Calculated properties

crystal & symmetry & system & method & remark & result \\
\hline
wurtzite-derived BeSiN$_{2}$ & - & Cu dopant on a Si site, 1 in 8 & TM & - & total magnetization of the cell 3 Bohr magnetons; largest local spin magnetic moment μ$_{spin}$ 0.885 Bohr magnetons \\
monoclinic SiGe$_{5}$O$_{12}$ & Cm, #8 & - & MACE-MPA-0 (machine-learned potential) & - & largest normal-mode wavenumber at the simulation cell's Brillouin-zone center 1028 cm-1 \\
ZnMoF$_{6}$ & - & sheet & HSE06 hybrid DFT & - & computed max. energy gap near E$_{F}$ 2.841 eV; computed gap between the highest occupied and lowest unoccupied levels 2.303 eV; largest local spin magnetic moment μ$_{spin}$ 1.748 Bohr magnetons \\
Hf3Sc3Ru4Ni2 & I4/mmm & - & WC & - & DOS near E$_{F}$ (about ±0.4 eV) 0.474 states/eV per atom \\
triclinic Cd$_{5}$CuZnSTe$_{6}$ & P1, #1 & close pair & HSE06 hybrid DFT & doubtful: it includes the strain energy of another functional's geometry & pair binding energy (negative = bound) -0.093 eV \\
Zr4Co7Ge6 & Im-3m & Mn substituting for Zr, 25% Mn & r2SCAN+rVV10 & doubtful: the run may have ended in a false, metastable or unconverged electronic or spin state & degree of spin polarisation around E$_{F}$ 4.62 %; largest local spin magnetic moment μ$_{spin}$ 3.966 Bohr magnetons \\
hexagonal Nb$_{6}$CuAs$_{2}$ & P-62m, #189 & - & r2SCAN meta-GGA & - & DOS near E$_{F}$ (about ±0.4 eV) 0.779 states/eV per atom; largest normal-mode wavenumber at the simulation cell's Brillouin-zone center 292.1 cm-1 \\
hexagonal LaIrSn & P-62m, #189 & (10-10) surface plane, 19.3 Å film & optB86b-vdW & doubtful: it includes the strain energy of another functional's geometry & specific surface energy 1.34 J m⁻² \\